Q: What does PBEsol ΔSCF on r2SCAN+rVV10 geometries give for a surface O atom (bonded to Si; accepting an H bond from N, accepting an H bond from O; 0.1 Å below the adsorbate-free surface's top heavy atom) beside reacted tBuNH2 (turned into C4H12N (with H from the slab, with no bond to the surface)) on am-SiO2 with a surface OH concentration of 4.1 per nm² (adsorbate coverage of 0.69 per nm²) (remark: its lab check passed, but had no case like this; one small patch, and a learned potential made the glass; the surface is metastable, as it has a lower form; other products may be lower)?
A: The O 1s XPS peak position on a binding-energy scale zeroed at the adsorbate-free surface's vacuum level and calibrated with one measured line is 536.32 eV and the O 1s chemical shift referenced to the substrate's own O 1s line is -1.84 eV.

Q: What does r2SCAN ΔSCF on r2SCAN+rVV10 geometries give for a surface O atom (bonded to H and Hf, and to Hf of the adsorbate; level with the adsorbate-free surface's top heavy atom; one of 2 alike) beside intact adsorbed HfI4 on am-HfO2 with a surface OH concentration of 6.7 per nm² (adsorbate coverage of 0.84 per nm²) (remark: its lab check passed, but had no case like this; one small patch, and a learned potential made the glass)?
A: The O 1s XPS peak position on a binding-energy scale zeroed at the adsorbate-free surface's vacuum level and calibrated with one measured line is 536.45 eV, the O 1s chemical shift referenced to the substrate's own O 1s line is 2.10 eV, the O 1s BE shift from the substrate line (initial-state part only) is 1.22 eV and the O 1s XPS shift due to final-state effects, measured from the substrate's own peak is 0.88 eV.